{"formula": "Sc4Rh2PdSn", "sg": "R-3m", "xc": "DFT (r2SCAN)", "mean Bader charge (Sc) [e]": 1.55, "mean Bader charge (Rh) [e]": -1.73, "mean Bader charge (Pd) [e]": -1.53, "mean Bader charge (Sn) [e]": -1.21}